Relaxed structures from a DFT study of these cases:
- an N vacancy with added 2 F near the interface of SiO2 on the polar faces of GaN
- an N vacancy near the interface of SiO2 on the polar faces of GaN

They can include metastable forms and reference structures, such as a clean host or a free molecule. Learned potentials proposed many of the starting structures, and made any amorphous part.

A periodic cell (F2Ga79H6N74O73Si33, net moment 1 μB), relaxed in HSE06:
267
Lattice="11.4786 0 0 -0.4415 11.4701 0 0.483 -0.349 25.1699" pbc="T T T"
N 2.317 8.894 0.441
N 8.475 7.253 0.522
N 4.614 11.164 0.601
N 9.4 4.23 0.705
N 6.266 4.929 0.742
N 3.241 5.781 0.72
N 0.134 6.523 0.728
N 5.43 8.064 0.693
N 10.732 9.611 0.831
N 7.742 10.402 0.849
N 1.911 0.508 0.853
N 10.337 1.237 0.907
N 7.219 1.975 0.893
N 1.032 3.518 0.853
N 4.133 2.773 0.961
Ga 4.09 9.4 1.21
Ga 3.743 0.934 1.343
Ga 8.032 5.478 1.264
Ga 1.898 7.108 1.262
Ga 10.275 7.784 1.257
Ga 7.218 8.597 1.325
Ga 1.05 10.138 1.32
Ga 6.778 0.165 1.376
Ga 8.999 2.479 1.434
Ga 2.785 4.045 1.438
Ga 11.142 4.784 1.366
Ga 5.017 6.251 1.365
Ga 0.586 1.754 1.498
Ga 5.902 3.236 1.518
Ga 9.478 10.939 1.488
N 1.924 7.1 3.243
N 10.279 7.829 3.247
N 4.115 9.372 3.21
N 6.78 0.177 3.337
N 3.709 0.946 3.322
N 11.175 4.774 3.323
N 8.09 5.547 3.257
N 5.013 6.309 3.307
N 7.218 8.588 3.278
N 1.052 10.125 3.281
N 0.613 1.736 3.418
N 8.982 2.491 3.384
N 5.902 3.245 3.43
N 2.794 4.033 3.371
N 9.448 10.902 3.41
Ga 3.242 5.829 3.943
Ga 0.15 6.574 3.894
Ga 8.536 7.313 3.931
Ga 5.437 8.105 3.904
Ga 2.377 8.865 3.923
Ga 10.771 9.598 3.937
Ga 4.572 11.134 3.945
Ga 1.944 0.436 3.954
Ga 10.319 1.226 4.017
Ga 7.224 1.956 4.004
Ga 4.118 2.735 3.987
Ga 1.028 3.53 4.003
Ga 9.406 4.29 3.96
Ga 6.344 5.052 3.969
Ga 7.666 10.373 3.951
N 1.939 0.446 5.906
N 7.223 1.973 5.94
N 4.127 2.753 5.932
N 1.034 3.526 5.94
N 9.415 4.292 5.913
N 6.344 5.062 5.916
N 3.26 5.829 5.89
N 0.164 6.575 5.865
N 8.543 7.33 5.905
N 5.455 8.109 5.873
N 2.385 8.873 5.884
N 10.785 9.619 5.89
N 7.675 10.383 5.902
N 4.582 11.145 5.907
N 10.329 1.221 5.963
Ga 6.794 0.183 6.545
Ga 3.699 0.959 6.536
Ga 8.988 2.502 6.548
Ga 5.904 3.274 6.545
Ga 2.805 4.051 6.534
Ga 11.181 4.801 6.543
Ga 1.928 7.09 6.518
Ga 10.327 7.848 6.508
Ga 7.211 8.616 6.522
Ga 1.062 10.142 6.543
Ga 9.45 10.882 6.531
Ga 0.634 1.728 6.559
Ga 8.096 5.544 6.57
Ga 5.021 6.332 6.551
Ga 4.144 9.369 6.555
N 6.813 0.181 8.49
N 3.712 0.979 8.483
N 0.661 1.728 8.525
N 8.988 2.5 8.482
N 5.92 3.298 8.485
N 2.802 4.072 8.466
N 11.173 4.799 8.492
N 5.035 6.34 8.509
N 1.929 7.095 8.457
N 10.316 7.867 8.471
N 7.224 8.624 8.497
N 4.166 9.372 8.528
N 1.077 10.157 8.503
N 9.469 10.877 8.478
N 8.101 5.553 8.555
Ga 10.326 1.217 9.041
Ga 8.555 7.352 8.968
Ga 7.214 1.986 9.11
Ga 4.136 2.799 9.07
Ga 1.052 3.558 9.113
Ga 0.164 6.591 9.102
Ga 2.371 8.854 9.123
Ga 4.598 11.194 9.103
Ga 1.991 0.445 9.176
Ga 9.428 4.256 9.186
Ga 6.318 5.062 9.231
Ga 3.26 5.839 9.151
Ga 5.492 8.087 9.182
Ga 10.805 9.626 9.164
Ga 7.716 10.4 9.154
F 8.415 7.511 10.946
N 10.367 1.204 10.951
N 7.188 1.95 11.027
N 4.112 2.839 10.954
N 0.161 6.594 10.994
N 1.022 3.545 11.082
N 9.428 4.168 11.13
N 3.269 5.848 11.065
N 2.405 8.866 11.064
N 10.89 9.626 11.105
N 7.79 10.41 11.101
N 4.582 11.215 11.064
N 6.26 5.076 11.189
N 5.503 8.124 11.211
N 2.034 0.484 11.265
Ga 0.616 1.736 11.432
Ga 4.143 9.428 11.447
Ga 6.839 0.21 11.717
Ga 8.975 2.35 11.713
Ga 11.182 4.847 11.703
Ga 9.596 10.918 11.716
Ga 3.84 1.13 11.755
Ga 5.85 3.164 11.786
Ga 2.814 4.073 11.751
Ga 1.94 7.058 11.787
Ga 4.944 6.327 11.945
Ga 1.142 10.131 11.889
Ga 7.972 5.071 12.021
Ga 10.602 7.888 11.99
Ga 7.136 8.822 11.952
F 7.263 3.637 13.063
O 4.826 1.978 13.238
H 2.797 3.987 13.273
O 8.732 5.974 13.342
H 1.797 6.999 13.3
O 10.757 -0.172 13.367
O 8.883 1.626 13.363
O 6.097 11.084 13.377
O 11.28 5.336 13.45
O 1.414 9.634 13.608
O 7.378 8.859 13.726
O 4.765 6.374 13.77
Si 9.733 0.655 14.322
Si 9.936 5.467 14.313
Si 6.944 10.252 14.47
Si 4.779 2.343 14.848
Si 2.283 9.387 14.931
O 5.805 3.585 15.048
O 9.757 4.013 15.022
O 3.105 7.996 14.985
O 3.395 10.574 14.954
O 8.262 11.052 14.984
Si 3.888 6.585 15.12
O 3.273 2.773 15.274
O 2.779 5.387 15.278
O 10.539 1.523 15.433
O 9.908 6.585 15.493
O 0.774 3.528 15.694
O 5.902 10.101 15.706
O 5.268 1.102 15.751
Si 10.712 3.06 15.927
Si 2.33 3.952 15.887
O 7.457 5.631 15.989
Si 4.573 10.988 15.986
Si 6.71 4.176 16.248
O 1.396 9.468 16.261
O 4.769 6.649 16.524
Si 8.616 6.72 16.456
O 8.22 8.301 16.61
O 7.746 3.061 16.768
O 10.406 9.813 16.888
O 5.636 4.375 17.442
O 10.212 3.161 17.486
O 2.55 4.04 17.465
Si 0.407 9.527 17.505
Si 8.933 9.484 17.479
O 4.083 10.714 17.497
O 7.959 10.758 17.706
Si 5.223 5.867 17.896
O 9.077 6.297 17.944
Si 8.695 3.025 18.087
O 0.466 8.122 18.328
O 0.858 10.742 18.499
O 6.55 6.374 18.733
O 8.488 1.637 18.869
Si 2.665 4.782 18.875
O 3.974 5.748 18.908
Si 7.901 0.142 19.003
O 9.288 9.034 19.003
Si 4.324 11.2 19.02
O 6.313 0.139 19.145
O 8.231 4.208 19.114
O 1.376 5.718 19.147
Si 8.06 5.829 19.108
O 3.913 1.083 19.282
Si 0.93 7.207 19.583
O 2.794 3.565 19.911
Si 1.108 -0.235 20.037
O 3.914 9.969 20.008
O 1.588 1.286 20.323
Si 3.05 2.024 20.283
O 2.217 7.91 20.262
Si 9.354 9.975 20.326
O 8.041 10.904 20.346
O 10.592 11.01 20.403
O 8.553 6.463 20.507
O 11.182 7.02 20.645
Si 2.774 9.272 20.93
O 1.539 10.308 21.026
Si 9.727 7.259 21.291
O 9.445 8.845 21.458
O 3.912 2.172 21.644
O 5.353 0.066 22.33
O 3.208 8.895 22.454
Si 4.825 1.504 22.78
O 9.652 6.732 22.847
O 5.734 8.996 23.413
O 6.038 2.284 23.529
O 4.937 4.522 23.502
O 9.802 2.259 23.629
O 8.377 4.428 23.645
O 11.085 4.612 23.552
O 2.347 5.097 23.567
O 1.098 7.692 23.558
O 1.143 1.219 23.745
O 6.988 6.6 23.671
O 7.807 -0.216 23.815
O 4.296 6.953 23.82
Si 2.288 8.725 23.791
O 8.337 8.668 23.84
Ga 5.621 10.739 23.767
O 9.929 10.683 23.835
Ga 0.773 5.93 23.933
O 1.685 10.241 23.876
O 3.72 1.074 23.955
Ga 6.614 4.034 23.95
Si 8.539 7.084 23.956
Ga 10.878 0.923 24.1
Si 9.809 3.798 24.051
Si 3.796 5.427 24.094
Si 5.754 7.6 24.094
Si 8.465 10.202 24.25
Si 2.337 0.316 24.266
H 7.682 1.592 25.038
H 1.523 3.116 25.002
H 11.161 9.377 24.986
H 4.689 2.442 25.116

A periodic cell (F2Ga79H6N74O73Si33, charge -1), relaxed in HSE06:
267
Lattice="11.4786 0 0 -0.4415 11.4701 0 0.483 -0.349 25.1699" pbc="T T T"
N 2.307 8.891 0.439
N 8.467 7.251 0.495
N 4.604 11.156 0.598
N 9.386 4.226 0.691
N 6.256 4.925 0.74
N 3.235 5.774 0.711
N 0.126 6.518 0.717
N 5.419 8.056 0.683
N 1.022 3.513 0.845
N 10.717 9.61 0.82
N 7.726 10.395 0.829
N 1.896 0.503 0.859
N 10.319 1.237 0.899
N 7.204 1.97 0.894
N 4.122 2.769 0.966
Ga 10.263 7.78 1.245
Ga 4.084 9.393 1.218
Ga 3.733 0.929 1.347
Ga 8.022 5.479 1.259
Ga 1.891 7.101 1.259
Ga 7.207 8.591 1.318
Ga 1.036 10.132 1.322
Ga 6.767 0.157 1.381
Ga 8.982 2.479 1.435
Ga 2.774 4.04 1.44
Ga 11.128 4.777 1.358
Ga 5.008 6.247 1.371
Ga 0.569 1.752 1.496
Ga 5.891 3.233 1.529
Ga 9.458 10.936 1.48
N 8.07 5.543 3.243
N 1.917 7.089 3.228
N 10.263 7.823 3.225
N 4.109 9.362 3.211
N 6.764 0.168 3.335
N 3.699 0.938 3.321
N 11.153 4.764 3.306
N 5.002 6.301 3.308
N 7.201 8.582 3.263
N 1.041 10.116 3.271
N 0.592 1.728 3.408
N 8.959 2.489 3.381
N 5.885 3.241 3.437
N 2.779 4.025 3.368
N 9.421 10.898 3.396
Ga 1.929 0.432 3.945
Ga 3.232 5.821 3.949
Ga 0.138 6.564 3.876
Ga 8.518 7.308 3.926
Ga 5.431 8.094 3.927
Ga 2.368 8.854 3.919
Ga 10.752 9.596 3.92
Ga 10.296 1.221 4.012
Ga 7.203 1.944 4.014
Ga 4.102 2.727 4
Ga 1.008 3.523 3.997
Ga 9.383 4.291 3.966
Ga 6.333 5.047 3.988
Ga 7.643 10.359 3.962
Ga 4.56 11.123 3.958
N 0.158 6.557 5.825
N 1.922 0.445 5.885
N 10.296 1.219 5.947
N 7.192 1.955 5.946
N 4.105 2.742 5.942
N 1.008 3.513 5.923
N 9.38 4.298 5.912
N 6.329 5.052 5.932
N 3.25 5.815 5.889
N 8.528 7.326 5.875
N 5.451 8.09 5.894
N 2.38 8.858 5.87
N 10.767 9.628 5.854
N 7.641 10.363 5.907
N 4.568 11.129 5.916
Ga 3.678 0.938 6.54
Ga 0.605 1.715 6.547
Ga 8.955 2.504 6.544
Ga 2.772 4.043 6.537
Ga 11.158 4.794 6.528
Ga 1.91 7.075 6.509
Ga 10.315 7.84 6.47
Ga 1.052 10.134 6.509
Ga 9.414 10.875 6.515
Ga 6.776 0.166 6.581
Ga 5.885 3.265 6.563
Ga 8.077 5.577 6.615
Ga 5.005 6.316 6.585
Ga 7.219 8.586 6.583
Ga 4.137 9.349 6.574
N 1.925 7.071 8.44
N 10.366 7.876 8.363
N 1.09 10.161 8.447
N 9.413 10.877 8.448
N 6.789 0.171 8.539
N 3.682 0.945 8.484
N 0.614 1.705 8.5
N 8.937 2.504 8.469
N 5.876 3.272 8.508
N 2.746 4.057 8.463
N 11.143 4.781 8.467
N 5.009 6.308 8.548
N 7.235 8.585 8.539
N 4.155 9.347 8.543
N 8.061 5.594 8.577
Ga 10.27 1.21 9.02
Ga 4.069 2.773 9.039
Ga 10.802 9.652 9.048
Ga 7.188 1.982 9.149
Ga 0.992 3.521 9.12
Ga 9.373 4.28 9.141
Ga 0.148 6.579 9.059
Ga 2.341 8.834 9.107
Ga 4.569 11.165 9.132
Ga 1.943 0.436 9.174
Ga 3.224 5.817 9.178
Ga 5.501 8.061 9.224
Ga 7.688 10.353 9.204
Ga 6.301 5.033 9.257
Ga 8.65 7.384 9.272
N 10.244 1.192 10.911
N 3.957 2.775 10.913
N 0.076 6.6 10.972
N 2.338 8.829 11.043
N 10.87 9.674 10.966
N 7.136 1.979 11.102
N 0.906 3.489 11.082
N 9.328 4.211 11.065
N 3.178 5.82 11.092
N 4.535 11.175 11.124
N 1.945 0.449 11.24
N 5.447 8.091 11.234
N 7.72 10.371 11.175
N 6.152 4.918 11.28
Ga 10.106 7.887 11.273
Ga 4.077 9.362 11.444
Ga 0.488 1.66 11.509
Ga 11.085 4.844 11.647
Ga 3.729 1.074 11.724
Ga 8.957 2.393 11.716
Ga 5.664 3.093 11.704
Ga 2.687 4.042 11.745
Ga 9.565 10.865 11.705
Ga 6.79 0.197 11.755
Ga 1.804 7.051 11.798
Ga 1.061 10.073 11.849
Ga 7.91 5.125 11.982
Ga 4.872 6.298 11.971
Ga 7.122 8.76 12.117
F 7.675 6.967 12.229
F 9.394 8.577 12.831
O 10.868 0.091 13.236
O 4.795 2.075 13.192
H 2.656 3.944 13.268
H 1.693 6.991 13.317
O 11.047 5.177 13.411
O 6.641 0.13 13.531
O 9.058 1.959 13.469
O 1.49 9.754 13.583
O 8.391 4.839 13.662
O 4.699 6.293 13.801
O 6.873 9.094 13.85
Si 9.839 0.813 14.292
Si 9.784 5.197 14.38
Si 6.899 10.55 14.526
Si 4.857 2.467 14.792
O 6.043 3.583 14.89
O 3.168 8.087 14.926
Si 2.342 9.476 14.901
O 8.395 11.126 14.859
O 3.463 10.659 14.955
Si 3.857 6.64 15.136
O 3.406 3.014 15.216
O 9.663 6.625 15.183
O 2.668 5.526 15.377
O 10.665 1.508 15.506
O 9.969 4.099 15.526
O 5.179 1.28 15.818
O 0.924 3.419 15.91
O 5.983 10.468 15.866
Si 2.413 4.038 15.963
O 7.379 5.73 16.02
Si 4.545 11.164 16.045
Si 10.875 2.969 16.175
Si 6.788 4.211 16.192
O 1.468 9.524 16.248
Si 8.584 6.797 16.36
O 4.737 6.702 16.545
O 8.249 8.383 16.593
O 7.837 3.148 16.805
O 10.478 9.83 16.873
O 5.622 4.375 17.313
O 2.746 4.066 17.522
Si 8.999 9.536 17.461
Si 0.479 9.563 17.489
O 3.975 10.831 17.517
O 10.312 2.92 17.716
O 8.084 10.852 17.706
Si 5.274 5.866 17.85
O 9.139 6.336 17.819
Si 8.737 3.021 18.155
O 0.541 8.157 18.318
O 0.908 10.776 18.5
O 6.622 6.36 18.659
Si 2.772 4.823 18.922
Si 4.755 -0.234 19.041
Si 7.911 0.143 19.012
O 8.346 1.687 18.961
O 4.101 5.755 18.963
Si 8.152 5.879 19.022
O 9.339 9.067 18.985
O 6.329 0.029 19.112
O 8.353 4.27 19.129
O 1.468 5.759 19.122
O 3.997 1.163 19.356
Si 0.985 7.232 19.572
Si 1.129 -0.2 20.033
O 2.818 3.619 19.982
O 3.888 10.012 20.026
O 1.631 1.313 20.326
Si 3.08 2.074 20.331
O 2.253 7.929 20.288
Si 9.395 10.006 20.31
O 8.057 10.897 20.349
O 8.611 6.556 20.414
O 10.603 11.08 20.367
O 11.232 7.022 20.622
Si 2.769 9.303 20.956
O 1.514 10.319 21.04
Si 9.774 7.291 21.259
O 9.54 8.883 21.444
O 3.9 2.212 21.715
O 5.356 0.081 22.332
O 3.208 8.936 22.479
Si 4.823 1.504 22.814
O 9.639 6.735 22.801
O 5.734 8.992 23.405
O 4.938 4.526 23.489
O 11.071 4.622 23.539
O 1.104 7.682 23.54
O 6.029 2.279 23.574
O 9.802 2.265 23.605
O 8.366 4.428 23.629
O 2.344 5.086 23.558
O 1.139 1.219 23.744
O 6.982 6.603 23.654
O 7.797 -0.217 23.798
O 4.286 6.95 23.807
Si 2.276 8.728 23.804
O 8.343 8.673 23.802
Ga 5.611 10.733 23.77
O 9.918 10.692 23.822
Ga 0.774 5.923 23.93
Si 8.536 7.088 23.925
O 1.645 10.232 23.887
O 3.717 1.039 23.974
Si 9.8 3.8 24.04
Ga 6.608 4.038 23.963
Ga 10.868 0.929 24.098
Si 3.793 5.423 24.087
Si 5.745 7.595 24.087
Si 8.455 10.202 24.233
Si 2.321 0.306 24.276
H 7.657 1.589 25.04
H 1.519 3.109 24.994
H 11.151 9.383 24.976
H 4.691 2.442 25.123
